Within r²SCAN+rVV10, triclinic C₁₈H₂₄F₁₂N₈NiP₂ (space group P1̄, triclinic) is found to have a minimum C–H interatomic distance of 1.08 Å, a minimum C–N interatomic distance of 1.35 Å, a minimum P–F interatomic distance of 1.60 Å and a minimum Ni–C interatomic distance of 1.88 Å. α-ThSi₂ was studied in DFT (r2SCAN), where its Si–Si nearest-neighbor distance equals 2.39 Å and its minimum Th–Si interatomic distance equals 3.16 Å. Within r²SCAN+rVV10, trigonal AcLi₂CsSb₂ (space group P3̄m1, trigonal) is found to have a minimum Li–Sb interatomic distance of 2.80 Å, a minimum Ac–Sb interatomic distance of 3.43 Å and a minimum Cs–Li interatomic distance of 3.88 Å. Within r²SCAN+U, monoclinic NiLiCs₂F₆ (space group C2/m, monoclinic) is found to have a minimum Ni–F interatomic distance of 1.79 Å, a minimum Li–F interatomic distance of 1.99 Å and a minimum Cs–F interatomic distance of 3.09 Å. Within DFT (r2SCAN), tetragonal PtCo₂Cr (space group P4/mmm, tetragonal) is found to have a Co–Co nearest-neighbor distance of 2.59 Å and a minimum Cr–Pt interatomic distance of 2.59 Å. Within r²SCAN+U, triclinic FeTlSbF₆ (space group P1, triclinic) is found to have a minimum Fe–F interatomic distance of 1.91 Å, a minimum Sb–F interatomic distance of 2.01 Å and a minimum Tl–F interatomic distance of 2.60 Å. Within DFT (r2SCAN), monoclinic CuBi₂SbO₆ (space group P2₁/c, monoclinic) is found to have a minimum Cu–O interatomic distance of 1.92 Å, a minimum Sb–O interatomic distance of 1.97 Å and a minimum Bi–O interatomic distance of 2.28 Å. SnMo6Te6 (space group C2/m) was studied in r²SCAN+rVV10, where its Mo–Mo nearest-neighbor distance equals 2.62 Å, its minimum Mo–Te interatomic distance equals 2.80 Å and its minimum Sn–Te interatomic distance equals 3.10 Å. rhombohedral La₇TlCl₁₂ (space group R3̄, rhombohedral) was studied in r²SCAN+rVV10, where its minimum La–Cl interatomic distance equals 2.89 Å and its minimum Tl–La interatomic distance equals 3.08 Å. Within DFT (r2SCAN), tetragonal ZrGaSbO₆ (space group P4₂nm, tetragonal) is found to have a minimum Sb–O interatomic distance of 1.99 Å, a minimum Ga–O interatomic distance of 2.00 Å and a minimum Zr–O interatomic distance of 2.08 Å. monoclinic ZnCuSi₂O₆ (space group C2/c, monoclinic) was studied in r²SCAN+U, where its minimum Si–O interatomic distance equals 1.61 Å, its minimum Zn–O interatomic distance equals 1.90 Å and its minimum Cu–O interatomic distance equals 1.91 Å. monoclinic GaNaCl₃ (space group P2₁/c, monoclinic) was studied in r²SCAN+rVV10, where its minimum Ga–Cl interatomic distance equals 2.24 Å and its minimum Na–Cl interatomic distance equals 2.76 Å. Zr23S32 (space group P1) was studied in DFT (r2SCAN), where its minimum Zr–S interatomic distance equals 2.47 Å. cubic AlCuNiHf (space group F4̄3m, cubic) was studied in DFT (r2SCAN), where its minimum Hf–Cu interatomic distance equals 2.64 Å, its minimum Hf–Ni interatomic distance equals 2.64 Å and its minimum Ni–Al interatomic distance equals 2.64 Å. C6H16Cl2N2 (space group P21/c) was studied in r²SCAN+rVV10, where its minimum H–N interatomic distance equals 1.04 Å, its minimum C–H interatomic distance equals 1.09 Å and its minimum H–Cl interatomic distance equals 2.11 Å. Within DFT (r2SCAN), tetragonal Al₂ZnCu₅ (space group P4/mmm, tetragonal) is found to have a minimum Cu–Al interatomic distance of 2.51 Å, a Cu–Cu nearest-neighbor distance of 2.51 Å and a minimum Cu–Zn interatomic distance of 2.53 Å. Within DFT (r2SCAN), hexagonal SnV₄C₂Sb (space group P6̄m2, hexagonal) is found to have a minimum V–C interatomic distance of 2.06 Å, a minimum V–Sb interatomic distance of 2.84 Å and a minimum V–Sn interatomic distance of 2.88 Å. Within r²SCAN+rVV10, triclinic C₁₆H₁₀O₂S (space group P1̄, triclinic) is found to have a minimum C–H interatomic distance of 1.08 Å, a minimum C–O interatomic distance of 1.22 Å, a C–C nearest-neighbor distance of 1.37 Å and a minimum C–S interatomic distance of 1.74 Å. trigonal MgNaTeI (space group P3m1, trigonal) was studied in r²SCAN+rVV10, where its minimum Mg–I interatomic distance equals 2.74 Å, its minimum Mg–Te interatomic distance equals 2.80 Å and its minimum Na–I interatomic distance equals 3.12 Å. Within DFT (r2SCAN), Ti5B2Te (space group I4/mcm) is found to have a B–B nearest-neighbor distance of 1.96 Å, a minimum Ti–B interatomic distance of 2.33 Å and a minimum Ti–Te interatomic distance of 2.74 Å. Within DFT (r2SCAN), tetragonal BaLi₂SiS₄ (space group I4̄2m, tetragonal) is found to have a minimum Si–S interatomic distance of 2.13 Å, a minimum Li–S interatomic distance of 2.53 Å and a minimum Ba–S interatomic distance of 3.18 Å. AcPdSbH (space group P3m1) was studied in DFT (r2SCAN), where its minimum Pd–H interatomic distance equals 1.73 Å, its minimum Ac–H interatomic distance equals 2.71 Å and its minimum Pd–Sb interatomic distance equals 2.71 Å. tetragonal Cu₄La₃Ca (space group P4/mmm, tetragonal) was studied in DFT (r2SCAN), where its minimum La–Cu interatomic distance equals 3.12 Å and its minimum Ca–Cu interatomic distance equals 3.15 Å. tetragonal Ni₂ScB₂ (space group I4/mmm, tetragonal) was studied in DFT (r2SCAN), where its B–B nearest-neighbor distance equals 1.81 Å, its minimum Ni–B interatomic distance equals 2.12 Å and its minimum Sc–B interatomic distance equals 2.59 Å.